DFT results

At the DFT (PBEsol) level, Zr on the Sn site in rutile tin(IV) oxide [P42/mnm] (charge-neutral) shows a distance from Zr to O (the 2 nearest O) of 2.09 Å, a stretching force constant between Zr and O (the 2 nearest O) of 5.4 eV/Å², a distance from Zr to O (the 3rd to 6th nearest O) of 2.09 Å and a stretching force constant between Zr and O (the 3rd to 6th nearest O) of 6.0 eV/Å².